Simulation summary

Zn3CdHg2Se4Te2 [Cm]
functional: HSE06 hybrid DFT
ΔE_mix vs. P3m1 Cd2HgSe2Te and P3m1 Zn2HgSe2Te: 7.541 meV per atom